ωB97M-V//ωB97X-D3(BJ) predicts that the gas-phase dissociative ionization e⁻ + Al2Me6 → AlMe3⁺ + AlMe3 + 2 e⁻ (remark: not checked against measurements) has a thermochemical threshold Eth(0 K) of 9.75 eV. rev-vdW-DF2 predicts that the reaction RhO(EtCp)* → Rh(EtCp)* + O* on Rh(211) (remark: this method missed its lab check; a bond is so stretched that an adsorbate may be little more than its pieces; the barrier may be far too high, as the path may not begin at the reactant's lowest pose) has an activation energy from the adsorbed reactant of 0.56 eV. HSE06 on r2SCAN geometries predicts that an In atom (bonded to 5 O at 2.08 to 2.29 Å) in amorphous indium gallium oxide with an atomic In:Ga ratio of 3:1 (defect-free, quenched sample 1) (remark: such values missed their lab check, which had only other elements; a learned potential made the glass) has a C_Q(¹¹⁵In) of -147 MHz. PW6B95-D3(BJ)//ωB97X-D3(BJ) gives the gas-phase reaction Mo(CO)5 + cyclo[NHSiH2NHSiH2] → MoH(cyclo[NSiH2NHSiH2])(CO)5 (second reactant: a molecular model of a silazane ring of two Si; surface modeled: silicon nitride) (remark: not checked against measurements; a structure keeps a stray imaginary mode) a ΔH‡(298 K) relative to separated reactants on the singlet surface of 90.9 kJ/mol. r2SCAN predicts that TaN (P-6m2) (WC-type structure, in hydrostatic tension) (remark: past the first instability in r2SCAN) has a ΔV/V0 at an average linear strain of 12% of 40.5 %, a ΔV/V0 at an average linear strain of 14% of 48.1 %, a ΔV/V0 at an average linear strain of 16% of 56.0 %, a ΔV/V0 at an average linear strain of 18% of 64.2 % and a ΔV/V0 at an average linear strain of 20% of 72.7 %. r2SCAN with semicore states predicts that an O atom (bonded to 3 In at 2.04 to 2.09 Å) in a-In–Ga–Zn–O with cation ratio In:Ga:Zn = 1:1:2 (defect-free, quenched sample 5) (remark: such values missed their lab check; a learned potential made the glass) has a ¹⁷O quadrupolar coupling constant C_Q of 6.10 MHz. B2GP-PLYP-D3(BJ)//ωB97X-D3(BJ) predicts that gaseous CH2FCl (name: chlorofluoromethane) (remark: not checked against measurements; not a one-electron transition, so may not be a spectrum's first strong band) has a VDE of the anionic complex of weakly interacting fragments of 3.89 eV. rev-vdW-DF2 gives BF3* on Ir(211) (remark: this method missed its lab check) an E_ads (negative if bound) of -0.24 eV and a formation energy referenced to gas-phase HF, BH3 and H2 of -4.39 eV. r2SCAN+rVV10 gives the nickel adatom on graphene a shortest adatom–C bond length at the saddle point of the hop with the lowest activation energy of 1.91 angstrom, a saddle-point height over the outermost atom of the clean surface, lowest-energy hopping path of 1.85 angstrom, an atoms-in-molecules (AIM) charge at the saddle point of the minimum-barrier hop of 0.37 e and a magnitude of the adatom's Hirshfeld magnetic moment (spin only) at the easiest hop's transition state of 0.00 μB. PBEsol on HSE06 geometries predicts that Fe on Ga's site in β-Ga2O3 (C2/m) (charge +1, spin 2, on the Ga site with 6 O at a mean 2.00 Å, about C1 symmetry) (remark: the ground state is unsure) has a total spin population on the Fe atoms of 3.20 electrons, a total spin population on the Ga atoms of 0.06 electrons and a total spin population on the O atoms of 0.74 electrons. ωB97X-D3(BJ) gives gaseous RhBr3⁻ (quartet, anion of: rhodium tribromide) (remark: a ground state's spin is unsure) a mode 1 harmonic frequency (6 modes sorted low to high) of 49 cm^-1, a mode 2 harmonic frequency (6 modes sorted low to high) of 50 cm^-1, a mode 3 harmonic frequency (6 modes sorted low to high) of 62 cm^-1, a mode 4 harmonic frequency (6 modes sorted low to high) of 188 cm^-1, a mode 5 harmonic frequency (6 modes sorted low to high) of 245 cm^-1 and a mode 6 harmonic frequency (6 modes sorted low to high) of 246 cm^-1. scalar-relativistic PBE0 predicts that a two-atom system of uncharged H and K in free space (lowest electronic state found, head-on collision, by centre-of-mass energy) (remark: not checked against measurements) has a distance of closest approach at 1000 eV of 0.1303 angstrom and a distance of closest approach at 3000 eV of 0.0615 angstrom. r2SCAN ΔSCF on r2SCAN+rVV10 geometries gives a Cl atom (bonded to 2 Ru of the surface) of reacted MoO2Cl2 (split into ClMoO2 (on O and Ru) and Cl (on Ru)) on Ru(0001), with a quarter layer of O in hcp hollows (2×2) (coverage 0.99 per nm²) (remark: not checked against measurements; other products may be lower) a Cl 2p3/2 binding energy shift relative to Cl bonded to Mo in gas-phase MoO2Cl2 (work function of the adsorbate-free surface added) of -3.08 eV, a Cl 2p3/2 initial-state shift vs. Mo-bound Cl in MoO2Cl2(g), adsorbate-free surface work function added of -0.13 eV and an electronic relaxation part of the work-function-corrected chlorine 2p3/2 XPS shift vs. Cl attached to Mo in MoO2Cl2 vapour (Φ of the adsorbate-free surface added) of -2.95 eV. RPBE + Boltzmann transport predicts that Ni3Mg2Si Laves phase (remark: the same calculation in r2SCAN missed its lab check) has an a-axis phonon-limited resistivity at 673 K of 60.6 micro-ohm cm, an electron-phonon resistivity at 673 K along [001] of 17.4 micro-ohm cm and a direction-averaged phonon-limited resistivity at 673 K of 33.2 micro-ohm cm. HSE06 on r2SCAN geometries predicts that an O atom (bonded to 3 Ga; 3.50 Å from the defect) at interstitial H (charge +1; as a hydroxyl; nearest metals Ga at 2.3 Å, Ga at 2.6 Å, Ga at 2.6 Å, Ga at 2.7 Å and Ga at 2.9 Å) in amorphous indium gallium oxide with an atomic In:Ga ratio of 1:5 (remark: such values missed their lab check; a learned potential made the glass) has a ¹⁷O quadrupolar coupling constant C_Q of 6.78 MHz. rev-vdW-DF2 on r2SCAN+rVV10 geometries gives the reaction P=O + HF → P(F)-OH of one molecule with one P=O bond in Si32P4O74 supercell representing PSG with Si/P = 8 (at one 1.45 Å bond picked as typical, with the attacked P bonded to O at 1.45, O at 1.57, O at 1.57 and O at 1.58 Å, and the double bond's O to 1 P) (remark: the same calculation in r2SCAN+rVV10 missed its lab check on reaction energies; the glass is a bond-switching model) a reaction energy ΔE referenced to the isolated molecule and the bare glass, negative if favorable of 0.08 eV.